Computed values

With HSE06-D3(BJ)//r2SCAN+rVV10, we obtain for the reaction NH3(g) → NH2* + H* (dissociative adsorption) at facing atoms of two dimer rows (bare Si and bare Si) on bare Si(001) slab with 2×1 surface periodicity (cell area 2.36 nm²) (remark: its electronic state is in doubt; its k-points omit Γ, so the gap may be too wide) a calculated electronic gap of the thin slab model with its surface states in the TS structure of 0.58 eV.

With HSE06-D3(BJ)//r2SCAN+rVV10, we obtain for the etch step (*O)Si(OH)3 + HF(g) → *OH + SiF(OH)3(g) (HF breaking the last Si-O back bond; once the site has reacted with 1 H2O) on low-quartz SiO₂ (0001) surface covered with geminal silanols at 9.7 OH groups per nm² (cell area 1.44 nm²) a calculated gap between the highest occupied and lowest unoccupied levels of the thin slab before reaction, including surface states of 7.48 eV, a slab HOMO energy vs. vacuum before the reaction step of -8.87 eV, a LUMO level of the slab before the etch step (E_vac = 0) of -1.39 eV, a calculated band gap Eg of the thin slab after reaction (surface states included, any gas-phase product removed) of 7.42 eV, a highest occupied energy level of the slab relative to vacuum after the reaction step and removal of any gaseous product of -9.07 eV and a lowest unoccupied energy level of the slab relative to vacuum after the reaction step and removal of any gaseous product of -1.65 eV.

With HSE06-D3(BJ)//r2SCAN+rVV10, we obtain for the etch step (*N)2(*NH)SiF + PF5(g) → (*N)2SiF2···*NH(PF4) (PF5 adding across the Si-N back bond (to *NH)) on β-Si₃N₄(0001) slab capped with 6.0 NH₂/nm² and 6.0 NH/nm² (cell area 1.50 nm²) (remark: other bonds change too; the saddle covers only a later part of the step) a calculated thin-slab bandgap (transition state, surface states included) of 3.30 eV.